Computed values

Al5P2As3 [Cm], (010) surface, 5.9 Å film
functional: PBE
ionization energy: 5.4 eV

Mg2Hg2Se3S [Fmm2, No. 42]
functional: PBEsol
hole mass (harmonic mean over directions): 0.208 m_e
shear modulus (Hill average): 14.84 GPa
Young's modulus (Hill average): 40.61 GPa
highest zone-centre vibration of the computed cell: 331.5 cm⁻¹
energy of mixing from MgHgS2 and MgHgSe2 in the P-4m2 structure: 2.461 meV/atom
Poisson's ratio (Hill average): 0.368

tetragonal WSi2 [I4/mmm], (001) surface, 7.9 Å film
functional: LDA
density of states within about 0.2 eV of the Fermi level: 0.639 states/eV per atom

(110) LiAlF4 surface [P-43m, No. 215], 5.9 Å slab
functional: vdW-DF-cx
ionization energy: 9.8 eV

fluorite-type Al2Cu [Fm-3m], (110) surface, 8.2 Å film
functional: PBE
density of states within about 0.2 eV of the Fermi level: 0.496 states/eV per atom

Ag3Cu5O4 [P2/m], Mg substituting for Ag (site 2 of 3), 1 in 6
functional: PBE
lattice constant a: 4.413 Å
lattice constant b: 6.029 Å
lattice constant c: 6.928 Å
mean distance from the doped site to its 2 nearest neighbours: 1.917 Å
change in volume per atom: 0.019 %

alpha-GeS, two-dimensional structure, 1-layer
functional: rev-vdW-DF2
remark: doubtful
cleavage energy: 0.5 J/m2

SnSiGe2 [P3m1, No. 156]
functional: PET-OMat-S (machine-learned potential)
highest zone-centre vibration of the computed cell: 357.1 cm⁻¹
energy of mixing from SnSi3 and SnGe3 in the P3m1 structure: 12.19 meV/atom

HgZnSeTe [R3m, No. 160], substitutional Au impurity at the Hg site (Au_Hg), dopant: Au, 25%
functional: PBEsol
density of states within about 0.4 eV of the Fermi level: 0.179 states/eV per atom

BiSbSeTe2 [P21/m, No. 11]
functional: PBEsol+D3(BJ)
calculated band gap: 0.2 eV

(100) SnGeSi surface [Ima2, No. 46], 8.2 Å slab, dangling bonds saturated with H
functional: PBEsol
ionization energy: 4.5 eV

(010) GeSiO4 surface [P21/c, No. 14], 10.9 Å slab
functional: r²SCAN+D3(BJ)-ATM
calculated smallest direct gap: 3.831 eV

clausthalite (PbSe), (001) surface, 9.3 Å slab
functional: PBEsol
remark: doubtful: it includes the strain energy of another functional's geometry
surface energy: 0.3 J/m2

(11-20) InAl2As3 surface [P3m1, No. 156], 6.2 Å slab
functional: PBEsol
electron affinity: 4.9 eV

WReS4 [Cm, No. 8]
functional: LDA
density of states within about 0.2 eV of the Fermi level: 0.423 states/eV per atom

HfTaTe4 [P2/m, No. 10], two-dimensional structure, 2 layers thick
functional: LDA
work function: 4.7 eV